With DFT (PBEsol), we obtain for SnGeTe2 [R3m] (-2% biaxial strain in the (0001) plane) an atomic volume of 28 Å^3/atom. Calculations on rhombohedral Cd₅S₄Te [R3m] (+0.75% uniaxial strain along [0001]) with DFT (PBEsol) yield an atomic volume of 27 Å^3/atom. Calculations on monoclinic CuW₃Ti₂ [C2] (at 6 GPa) with DFT (PBEsol) yield an atomic volume of 15 Å^3/atom. Calculations on Ti3PdSi4 [Pm] with PET-MAD-S 1.6 (machine-learned potential) yield an atomic volume of 15 Å^3/atom. Calculations on orthorhombic Mn₂MgSe₃ [Cmcm] with DFT (PBE) yield an atomic volume of 20 Å^3/atom. With MACE-MPA-0 (machine-learned potential), we obtain for tetragonal Mo₂YKO₆ [P4/mmm] an atomic volume of 13 Å^3/atom. With DFT-LDA, we obtain for cubic ZnNi₃Si [Pm3̄m] an atomic volume of 14 Å^3/atom. Calculations on tetragonal Fe₃Pd₂ [I4/mmm] with SevenNet-0 (machine-learned potential) yield an atomic volume of 13 Å^3/atom.